First-principles data

La₃AgSnSe₇ (P6₃); DFT-r2SCAN; square root of the 1D mean-square displacement of La at 0 K: 3.8 pm; square root of the 1D mean-square displacement of La at 300 K: 9.6 pm
Ag₂CdSnSe₂S₂ (C2); DFT-r2SCAN; square root of the 1D mean-square displacement of S at 0 K: 5.7 pm; square root of the 1D mean-square displacement of S at 300 K: 15.1 pm; square root of the 1D mean-square displacement of Se at 0 K: 4.9 pm; square root of the 1D mean-square displacement of Se at 300 K: 16.2 pm; square root of the 1D mean-square displacement of Ag at 0 K: 6.2 pm; square root of the 1D mean-square displacement of Ag at 300 K: 24.1 pm
RbNa2SmI6 (R3); DFT-r2SCAN; square root of the 1D mean-square displacement of Na at 0 K: 8.1 pm; square root of the 1D mean-square displacement of Na at 300 K: 20.5 pm; square root of the 1D mean-square displacement of Rb at 0 K: 6.4 pm; square root of the 1D mean-square displacement of Rb at 300 K: 24.9 pm; square root of the 1D mean-square displacement of I at 0 K: 5.5 pm; square root of the 1D mean-square displacement of I at 300 K: 21.6 pm
Ba₂(BO₃)I (P-3m1); DFT-r2SCAN; square root of the 1D mean-square displacement of Ba at 0 K: 3.9 pm; square root of the 1D mean-square displacement of Ba at 300 K: 10.3 pm